{"compound": "nickel disilicide", "space_group": "Fm-3m", "system": "randomly placed Cu atoms on Si sites, c = 2.9/100 per lattice site, or 4% relative to Si sites only", "method": "r2SCAN on PBEsol geometries", "approximate Ni share of the projected DOS at the Fermi level [%]": 66, "approximate Si share of the projected DOS at the Fermi level [%]": 32, "approximate Cu share of the projected DOS at the Fermi level [%]": 2}
{"compound": "reaction Ru(C2H5)Cp(CO)2* → Ru(C2H5)Cp(CO)* + CO* on Ru(10-15)", "method": "harmonic transition-state theory on r2SCAN+rVV10//rev-vdW-DF2", "remark": "the same calculation in rev-vdW-DF2 missed its lab check on barriers; an adsorbate's ring lies on the surface, and has nearly left its metal", "log10 of the reverse reaction rate per site in s⁻¹ at unit coverages and 300 °C": -7.7}
{"compound": "a single Mn adatom on Rh(110)", "method": "transition-state theory on r2SCAN+rVV10 with PBEsol's prefactor", "remark": "this method missed its lab check on barriers; the slab's magnetism may be an artefact", "jump rate per path in the next-easiest direction after the easiest at 25 °C [s⁻¹]": 2.9e-09, "jump rate per path in the next-easiest direction after the easiest at 100 °C [s⁻¹]": 4.9e-05, "jump rate per path in the next-easiest direction after the easiest at 250 °C [s⁻¹]": 3.2, "jump rate per path in the next-easiest direction after the easiest at 400 °C [s⁻¹]": 1500}
{"compound": "bare Au(111)", "system": "surface Au atom (bonded to 9 Au, and to C of the adsorbate; 0.2 Å above the adsorbate-free surface's top heavy atom) beside the adsorbed product of the step AlMe3 → AlMe2* + Me*, coverage 0.86 per nm²", "method": "r2SCAN ΔSCF on r2SCAN+rVV10 geometries", "remark": "its lab check passed, but had no case like this; the real surface's full reconstruction is left out; the product may have lower forms", "Au 4f7/2 core-level binding energy (CLBE, Fermi-level reference, aligned to one measured peak) [eV]": 83.90, "Au 4f7/2 binding energy shift relative to the substrate peak [eV]": -0.04, "Au 4f7/2 XPS shift due to initial-state effects, measured from the substrate's own peak [eV]": 0.24, "core-hole screening contribution to the Au 4f7/2 BE shift relative to the substrate signal [eV]": -0.28}
{"compound": "clean GaAs(110)", "system": "reaction H2 → H* + H* (dissociative adsorption), 1.35 nm² slab cell", "method": "transition-state theory on RPBE//r2SCAN+rVV10", "remark": "r2SCAN+rVV10 missed its lab check on barriers", "log10 of the gas-surface reaction rate in s⁻¹ per free site at a reactant gas pressure of 1 Torr and 100 °C": -15.5, "log10 of the gas-surface reaction rate in s⁻¹ per free site at a reactant gas pressure of 1 Torr and 200 °C": -11.4, "log10 of the gas-surface reaction rate in s⁻¹ per free site at a reactant gas pressure of 1 Torr and 300 °C": -8.7, "log10 of the gas-surface reaction rate in s⁻¹ per free site at a reactant gas pressure of 1 Torr and 400 °C": -6.9}
{"compound": "SiH2CH3–H bond-breaking step SiH3CH3* → SiH2CH3* + H* on Si-terminated CoSi2(111) with 6.3 CH2CHCH2 nm⁻² preadsorbed", "system": "simulation cell of 1.12 nm² in the surface plane", "method": "harmonic transition-state theory on rev-vdW-DF2", "remark": "this method missed its lab check on clean surfaces' barriers; the surface itself rearranges; the layer rearranges into a higher form than its reference, and a lower one may exist; the search may have missed a lower arrangement of the layer; no saddle was found on the path", "log10 of the reverse reaction rate per site in s⁻¹ at unit coverages and 300 °C": 1.0}
{"compound": "loss of one H from AlH3(N(CH3)3)* to form AlH2(N(CH3)3)* and H* on Al-terminated Ni2Al3(10-11)", "method": "harmonic transition-state theory on RPBE//rev-vdW-DF2", "log10 of the forward rate constant in s⁻¹ at 200 °C": 9.9, "log10 of the forward rate constant in s⁻¹ at 300 °C": 10.6, "log10 of the forward rate constant in s⁻¹ at 400 °C": 11.1, "log10 of the reverse reaction rate per site in s⁻¹ at unit coverages and 300 °C": 10.1, "log10 of the fraction of gas-phase collisions with the surface that lead to reaction at 300 °C": 0.0}
{"compound": "HfSiO4", "space_group": "I41/amd", "system": "Ti on Hf's site, charge -1, spin 1/2, about D2d symmetry, nucleus: O with 1 Si at 1.61 Å, 1 Hf at 2.08 Å and 1 Ti at 2.27 Å, 2.27 Å from the atom with the most spin, mean of 4 alike", "method": "r2SCAN on HSE06 geometries", "¹⁷O CQ [MHz]": -2.69, "∫(ρ↑ − ρ↓) dV over the atom's Voronoi cell [electrons]": -0.003}
{"compound": "theta-alumina", "space_group": "C2/m", "system": "Si–Si complex (SiAl–SiAl), charge +1, spin 1/2, on the Al site with 4 O at a mean 1.77 Å and the Al site with 4 O at a mean 1.77 Å, about Cs symmetry, nucleus: O with 2 Si at 1.73 Å and 1 Al at 1.88 Å, 1.73 Å from the atom with the most spin", "method": "HSE06 hybrid DFT", "remark": "this charge is never the stable one", "PAW-sphere p spin population of the atom [electrons]": 0.081}
{"compound": "WC", "space_group": "P-6m2", "system": "WC-type structure, in shear on (10-11) along [-12-10], other stresses relaxed", "method": "r2SCAN meta-GGA", "bond distance r_W–C (bond with the largest elongation, shear strain 0%) [Å]": 2.199, "bond distance r_W–C (bond with the largest elongation, shear strain 1.4%) [Å]": 2.211, "bond distance r_W–C (bond with the largest elongation, shear strain 3.5%) [Å]": 2.231, "bond distance r_W–C (bond with the largest elongation, shear strain 7%) [Å]": 2.269, "bond distance r_W–C (bond with the largest elongation, shear strain 10.5%) [Å]": 2.316, "bond distance r_W–C (bond with the largest elongation, shear strain 14%) [Å]": 2.373}
{"compound": "hydroxylated monoclinic HfO2 (-111) with terminal and bridging OH densities of 2.3 and 2.3 nm⁻², after substitution of Cl for OH at 4.6 nm⁻²", "system": "one impact of a neutral 25 eV Ar atom, normal incidence, aimed 0.1 Å from the highest Hf atom, on a line passing 1.97 Å from an Cl 1.2 Å above the top and 0.10 Å from an Hf 0.3 Å below the top, slab at 0 K, at the moment of greatest force on the projectile", "method": "RPBE on r2SCAN geometries", "remark": "not checked against measurements; one trajectory, not a mean", "potential energy relative to the slab at rest and the projectile at infinity [eV]": 19.31}
{"compound": "non-crystalline In–Ga–Zn oxide with [In]:[Ga]:[Zn] = 2:1:2", "system": "mean spectrum of 8 random O atoms, pristine, quenched model 5, 1 eV broadening, energies calibrated against the measured ZnO peak", "method": "r2SCAN with a full core hole", "remark": "not checked against measurements; a learned potential made the glass", "absorption cross-section at the only O K-edge peak [Mb]": 0.94}
{"compound": "hydroxylated m-ZrO2 (001) surface, bridging OH density 7.5 nm⁻², following replacement of 0.9 OH nm⁻² by Br", "system": "lateral cell area of 1.07 nm²", "method": "r2SCAN+rVV10", "ΔV_vac relative to the unmodified surface, referenced to the bulk-like potential in the slab interior [eV]": 0.40}
{"compound": "Si at the Σ11 (332)[1-10] STGB in fcc Al", "system": "substitutional at Al site, 2.67 solute atoms/nm²", "method": "r2SCAN meta-GGA", "minimum Si–Al separation [Å]": 2.56, "minimum Si-Si internuclear distance [Å]": 2.82, "extra boundary-normal displacement of the grains compared with the clean boundary (positive = expansion) [Å]": -0.11}
{"compound": "reaction AlH3(N(CH3)3)* → AlH3* + N(CH3)3* on Al/Cu-terminated θ-CuAl2(101)", "method": "RPBE//rev-vdW-DF2", "remark": "the barrier may be far too high, as the path may not begin at the reactant's lowest pose; it probably has a faster way to split", "energy of the activated complex relative to the reactant in the gas phase [eV]": 0.22}
{"compound": "non-crystalline In–Ga–Zn oxide with [In]:[Ga]:[Zn] = 10:1:1", "system": "O atom (bonded to 3 In and 1 Zn; 2.53 Å from the defect) at interstitial H (charge -1; as H on metal; nearest metals In at 1.9 Å, In at 2.0 Å, Zn at 2.5 Å, In at 3.0 Å and In at 3.6 Å)", "method": "LAK on r2SCAN geometries", "remark": "such values missed their lab check; a learned potential made the glass; usually not the lowest form at this charge; the sign means little, as η is near 1", "electric quadrupole coupling constant C_Q of the O-17 nucleus [MHz]": -2.20}